LiLaPtSn (space group #216) by PET-OMAD-S (machine-learned potential) => longitudinal acoustic velocity (polycrystalline average) 3.507 km s⁻¹, S-wave velocity of the polycrystalline material 1.531 km s⁻¹, Debye temperature from elastic constants 188.2 K
Y2CrN (space group #166) by DFT-PBEsol => longitudinal acoustic velocity (polycrystalline average) 4.584 km s⁻¹, S-wave velocity of the polycrystalline material 2.822 km s⁻¹, Debye temperature from elastic constants 348.7 K
Cd6Ga2N (space group #225) by PET-OMAD-S (machine-learned potential) => longitudinal acoustic velocity (polycrystalline average) 3.408 km s⁻¹, S-wave velocity of the polycrystalline material 1.539 km s⁻¹, Debye temperature from elastic constants 193.1 K
ScGaF6 (space group #225) by PET-MAD-S 1.6 (machine-learned potential) => longitudinal acoustic velocity (polycrystalline average) 7.344 km s⁻¹, S-wave velocity of the polycrystalline material 3.925 km s⁻¹, Debye temperature from elastic constants 531.3 K
MoNiAl (space group #74) by DFT-PBEsol => longitudinal acoustic velocity (polycrystalline average) 7.058 km s⁻¹, S-wave velocity of the polycrystalline material 4.048 km s⁻¹, Debye temperature from elastic constants 571.8 K
Ti3Mo2WGe2Si (space group Amm2) by DFT-PBEsol => longitudinal acoustic velocity (polycrystalline average) 5.988 km s⁻¹, S-wave velocity of the polycrystalline material 3.139 km s⁻¹, Debye temperature from elastic constants 422.6 K
gamma′-TiNi3 by MEAM (force field) => longitudinal acoustic velocity (polycrystalline average) 5.781 km s⁻¹, S-wave velocity of the polycrystalline material 3.067 km s⁻¹, Debye temperature from elastic constants 450.5 K
ZrPd3B (space group #221) by MACE-MPA-0 (machine-learned potential) => longitudinal acoustic velocity (polycrystalline average) 4.670 km s⁻¹, S-wave velocity of the polycrystalline material 1.402 km s⁻¹, Debye temperature from elastic constants 190.9 K